Simulation summary

| Formula | Symmetry | Case | Method | Remark | Result |
|---|---|---|---|---|---|
| nickel monosilicide (NiSi) | Pnma | boron interstitial | DFT (r2SCAN) | not checked against measurements | formation energy relative to that of B's most stable site (extreme Ni-rich limit, where a native defect costs no energy) 1.93 eV; formation energy relative to that of B's most stable site (extreme Si-rich limit, where a native defect costs no energy) 1.07 eV; formation energy relative to that of B's most stable site (chemical potentials midway between their two extremes) 0.87 eV |
| tungsten silicide (WSi$_2$) | I4/mmm | boron interstitial | DFT-PBEsol | not checked against measurements; may not be converged with the cell's size | formation energy relative to that of B's most stable site (extreme W-rich limit, where a native defect costs no energy) 2.90 eV; formation energy relative to that of B's most stable site (extreme Si-rich limit, where a native defect costs no energy) 0.36 eV; formation energy relative to that of B's most stable site (chemical potentials midway between their two extremes) 1.58 eV |
| iridium (Ir) | Fm$\bar{3}$m | boron interstitial | RPBE | not checked against measurements | formation energy relative to that of B's most stable site 0.00 eV |
| titanium disilicide (TiSi$_2$) | Fddd | boron interstitial, a < b < c | DFT (r2SCAN) | not checked against measurements | formation energy relative to that of B's most stable site (extreme Ti-rich limit, where a native defect costs no energy) 0.00 eV; formation energy relative to that of B's most stable site (extreme Si-rich limit, where a native defect costs no energy) 0.00 eV; formation energy relative to that of B's most stable site (chemical potentials midway between their two extremes) 0.00 eV |
| columbium (Nb) | Im$\bar{3}$m | substitutional boron atom | DFT (r2SCAN) | not checked against measurements | formation energy relative to that of B's most stable site 1.43 eV |
| Mo | Im-3m | interstitial B | RPBE | not checked against measurements | formation energy relative to that of B's most stable site 0.00 eV |
| elemental tantalum (Ta) | Im$\bar{3}$m | boron interstitial | DFT-PBEsol | not checked against measurements | formation energy relative to that of B's most stable site 0.00 eV |
| metallic silver (Ag) | Fm$\bar{3}$m | boron interstitial | RPBE | not checked against measurements | formation energy relative to that of B's most stable site 0.00 eV |
| vanadium disilicide (VSi$_2$) | P6$_2$22 | boron displaced off-center from the vanadium lattice site | RPBE | not checked against measurements | formation energy relative to that of B's most stable site (extreme V-rich limit, where a native defect costs no energy) 4.43 eV; formation energy relative to that of B's most stable site (extreme Si-rich limit, where a native defect costs no energy) 0.39 eV; formation energy relative to that of B's most stable site (chemical potentials midway between their two extremes) 2.01 eV |
| NiSi2 | Fm-3m | interstitial B | RPBE | not checked against measurements; the real crystal may never be dilute in its defects | formation energy relative to that of B's most stable site (extreme Ni-rich limit, where a native defect costs no energy) 1.77 eV; formation energy relative to that of B's most stable site (extreme Si-rich limit, where a native defect costs no energy) 2.34 eV; formation energy relative to that of B's most stable site (chemical potentials midway between their two extremes) 1.68 eV |
| TiSi | Pnma | interstitial B | DFT (r2SCAN) | not checked against measurements | formation energy relative to that of B's most stable site (extreme Ti-rich limit, where a native defect costs no energy) 2.99 eV; formation energy relative to that of B's most stable site (extreme Si-rich limit, where a native defect costs no energy) 0.41 eV; formation energy relative to that of B's most stable site (chemical potentials midway between their two extremes) 1.24 eV |
| scandium trialuminide (Al$_3$Sc) | Pm$\bar{3}$m | boron interstitial | DFT-PBEsol | not checked against measurements | formation energy relative to that of B's most stable site (extreme Al-rich limit, where a native defect costs no energy) 0.00 eV; formation energy relative to that of B's most stable site (extreme Sc-rich limit, where a native defect costs no energy) 0.00 eV; formation energy relative to that of B's most stable site (chemical potentials midway between their two extremes) 0.00 eV |
| platinum monosilicide (PtSi) | Pnma | boron displaced off-center from the platinum lattice site | RPBE | not checked against measurements; the crystal distorts easily, so it may depend on the cell; a host atom left its site as it relaxed | formation energy relative to that of B's most stable site (extreme Pt-rich limit, where a native defect costs no energy) 0.57 eV; formation energy relative to that of B's most stable site (extreme Si-rich limit, where a native defect costs no energy) 0.00 eV; formation energy relative to that of B's most stable site (chemical potentials midway between their two extremes) 0.00 eV |
| tantalum disilicide (TaSi$_2$) | P6$_2$22 | boron interstitial | RPBE | not checked against measurements | formation energy relative to that of B's most stable site (extreme Ta-rich limit, where a native defect costs no energy) 1.30 eV; formation energy relative to that of B's most stable site (extreme Si-rich limit, where a native defect costs no energy) 0.00 eV; formation energy relative to that of B's most stable site (chemical potentials midway between their two extremes) 0.36 eV |